Calculated properties

Within r2SCAN molecular dynamics, one impact of a neutral 6.8 eV Xe atom on bare Pt(111) slab (30° off-normal incidence, aimed along a line 1.34 Å from one top-layer Pt atom and 1.09 Å from another, substrate temperature 0 K) (remark: not checked against measurements; one trajectory, not a mean) is found to have an exit energy of the reflected Xe of 3.42 eV, a ratio of outgoing to incoming kinetic energy for scattered xenon of 50.3 %, a polar exit angle θ_f of scattered Xe, measured from the normal of 56 degrees and a change in flight direction of the Xe projectile on reflection of 95 degrees.